Calculated properties

| Crystal | Space group | System | Functional | Remark | Result |
|---|---|---|---|---|---|
| Cu3Au13 | Amm2 | Hg dopant on an Au site (HgAu) (site 4 of 7), 1 out of 26 | r²SCAN-L | doubtful: it includes the strain energy of another functional's geometry | substitution energy 0.29 eV |
| Bi5InMg6 | P-1 | (010) surface plane, 13.1 Å slab | DFT-PBEsol | - | electronic DOS in a window of about ±0.2 eV centered on the Fermi energy 0.320 states/eV per atom |
| SnCu2Zr | P63/mmc | - | DFT-HSE06 | - | electronic DOS in a window of about ±0.4 eV centered on the Fermi energy 0.190 states/eV per atom |
| PtHf3S4Te4 | P2/m | nanosheet, thickness 1 layer | MS-PBEl | - | electronic DOS in a window of about ±0.2 eV centered on the Fermi energy 0.267 states/eV per atom |
| Al4Ag | I4/mmm | (101) surface plane, 8.5 Å slab | DFT-PBEsol | - | surface energy γ 1.09 J/m2 |
| ordered Cd0.2Zn0.8Se0.2S0.6Te0.2 | C2 | - | DFT-r2SCAN | - | mean Se–neighbor distance (4 nearest neighbors) 2.458 Å; mean S–neighbor distance (4 nearest neighbors) 2.397 Å |
| CaRh3GaGe | P-6m2 | neutral Ca vacancy, 36-atom cell | rMS-RPBEl | - | electronic DOS in a window of about ±0.4 eV centered on the Fermi energy 0.507 states/eV per atom |
| Pd4FeTi | Cmmm | neutral missing Pd atom (VPd) (site 1 of 2), supercell size: 36 atoms | PBEsol+DMFT | - | maximum long-time d-shell magnetic moment in the paramagnetic phase 2.507 μ_B; maximum instantaneous local moment of a d shell 2.714 μ_B |
| Ni5Fe4 | - | (100)-oriented film, approximately 11 Å thick, {110} in cubic notation | mBEEF | - | electronic DOS in a window of about ±0.2 eV centered on the Fermi energy 0.755 states/eV per atom; spin polarization ratio near the Fermi energy -66.07 %; max. atomic spin moment ms 3.066 μ_B |
| Zn3Al2S5Se | R3 | neutral Se-on-S antisite (site 1 of 3), 33-atom cell, from the pure elements | DFT-r2SCAN | - | E_form 0.45 eV |
| TaCo2 | Fd-3m | - | TM | - | electronic DOS in a window of about ±0.4 eV centered on the Fermi energy 1.337 states/eV per atom; spin polarization ratio near the Fermi energy -15.21 %; max. atomic spin moment ms 0.352 μ_B |
| Ga4Au6Sr | P-6m2 | neutral missing Au atom (VAu) (4-fold site), supercell size: 33 atoms | DFT (LDA) | - | electronic DOS in a window of about ±0.4 eV centered on the Fermi energy 0.350 states/eV per atom |
| SnAg4La5 | P4/mmm | (101) surface plane, 14.6 Å slab | DFT-HSE06 | - | work function 3.23 eV |
| In4NAs3 | P-4m2 | neutral missing In atom (VIn) (next to 2 N), 32-atom cell, chemical potentials of the pure elements | DFT-PBEsol | - | E_form 3.14 eV |
| Pd2CrO6 | - | neutral Cr on the Pd site (CrPd) in a sheet, supercell size: 27 atoms | DFT-r2SCAN | doubtful | electron affinity 7.53 eV |
| GaAuCa2 | Fm-3m | (110) surface plane, 10.2 Å slab | DFT-HSE06 | - | calculated E_gap 0.00 eV |